Calculated properties

fully quasi-harmonic phonons in HSE06 (with r²SCAN's k-mesh correction) gives Mg2ZnTe3 (space group Cc, #9) a mean linear thermal expansion at 300 K in the full quasi-harmonic approximation by HSE06 of 6.9 10⁻⁶/K.
PBEsol, with HSE06's band energies predicts that berndtite (stannic sulfide) (space group P-3m1, #164) has an acoustic phonons' share of the electrons' resistance, to the nearest 5% of 15 %, a momentum relaxation time of electrons of 14 fs, an electron mobility from full matrix elements, along the best axis of 65 cm²/(V s), a size of the Seebeck coefficient with 10¹⁸ electrons per cm³, by that model of 510 μV/K, an electrons' density-of-states mass on HSE06's bands of 1.75 mₑ and an electron mobility in the basal plane of 65 cm²/(V s).
r²SCAN predicts that the K2GeTe4(210) surface (space group P2_1/c, #14) has a surface energy of 0.14 J/m².
r²SCAN gives Pt2In (space group I4_1/amd, #141) an energy of formation of -0.46 eV per atom.
r²SCAN, from the Fermi surface predicts that SrY4Se5 (space group R-3m) has a mean plasma frequency of 3.82 eV.
r²SCAN+rVV10 predicts that Mg3HgS4 (space group P-43m) has a net moment of 0.00 μB per atom.
r²SCAN gives CuAlSiO4 (space group R3c, #161) a density of 2.71 g/cm³, an energy above competing phases of 136 meV/atom and a cohesive energy of 5.83 eV/atom.
r²SCAN predicts that Sc2BeSi3 (space group P6/mmm) has a shear modulus of 80 GPa and a Young's modulus of 191 GPa.